Calculated properties

At the G0W0@ωB97X-D3(BJ)//ωB97X-D3(BJ) level, gaseous TiPh(OMe)3 (name: trimethoxo(phenyl)titanium) (remark: not checked against measurements) shows a BE of occupied level 19 (levels counted from the highest, degeneracies grouped) of 21.9 eV, a BE of occupied level 20 (levels counted from the highest, degeneracies grouped) of 22.9 eV, a BE of occupied level 21 (levels counted from the highest, degeneracies grouped) of 25.7 eV and a BE of occupied level 22 (levels counted from the highest, degeneracies grouped) of 30.1 eV.
At the DFT-PBEsol level, 5-atom Pd nanocluster on adsorbate-free beta-Si3N4(0001) (most stable cluster geometry obtained, surface reaction not included) (remark: the same calculation in r2SCAN+rVV10 missed its lab check; the surface is metastable, as it has a lower form) shows an Eb = [n E_adatom/slab − E_cluster/slab − (n − 1) E_slab]/n of -0.21 eV, a detachment energy of one atom to an isolated adatom of -0.32 eV, an energy per atom relative to the bulk metal of 0.13 eV, an average binding energy per atom of the supported cluster, free-atom reference (positive = bound) of 4.31 eV and a fragmentation energy into adsorbed clusters of 3 and 2 atoms of -0.66 eV.